Computed values

orthorhombic FeNi (Cccm, #66), (001)-oriented surface, t_film = 6.2 Å
functional: RPBE
remark: doubtful: it includes the strain energy of another functional's geometry
surface energy per unit area: 2.39 J/m²

tetragonal VBiO4 (P4/nbm, #125), (100)-oriented surface, t_film = 5.6 Å
functional: r2SCAN+rVV10
surface energy per unit area: 0.36 J/m²

tetragonal WSi2 (I4/mmm), (001) surface, 7.8 Å film
functional: MACE-MPA-0 (machine-learned potential)
surface energy per unit area: 2.30 J/m²

monoclinic ordered Hf0.5Zr0.5O2 (P21/m, #11), (001)-oriented surface, t_film = 14.3 Å
functional: revPBE
remark: doubtful: it includes the strain energy of another functional's geometry
surface energy per unit area: 1.21 J/m²

trigonal PbSn2SeTe2 (P3m1, #156), (11-20)-oriented surface, t_film = 6.6 Å
functional: GGA-PBE
remark: doubtful: it includes the strain energy of another functional's geometry
surface energy per unit area: 0.41 J/m²

AuSn3 (P4/mmm), (110) surface, 4.2 Å film
functional: PET-MAD-S 1.6 (machine-learned potential)
surface energy per unit area: 0.51 J/m²

trigonal ZrHfCN (P3m1, #156), (11-20)-oriented surface, t_film = 4.8 Å
functional: GGA-PBE
remark: doubtful: it includes the strain energy of another functional's geometry
surface energy per unit area: 2.89 J/m²

alpha-GeTe (R3m, #160), (11-20)-oriented surface, t_film = 6.2 Å
functional: GGA-PBEsol
surface energy per unit area: 0.46 J/m²

rhombohedral ordered InP0.2As0.2Sb0.6 (R3m, #160), (11-20)-oriented surface, t_film = 8.9 Å
functional: MACE-MPA-0 (machine-learned potential)
surface energy per unit area: 0.38 J/m²

trigonal ordered Mg0.5Zn0.5Te (P3m1, #156), (11-20)-oriented surface, t_film = 8.8 Å
functional: PET-MAD-S 1.6 (machine-learned potential)
surface energy per unit area: 0.31 J/m²

trigonal Cu2Ag (P-3m1, #164), (11-20)-oriented surface, t_film = 6.7 Å
functional: EAM (force field)
surface energy per unit area: 1.35 J/m²

ScGaN2 (R-3m), (11-20) surface, 4.7 Å film
functional: DFT-LDA
remark: doubtful: it includes the strain energy of another functional's geometry
surface energy per unit area: 2.74 J/m²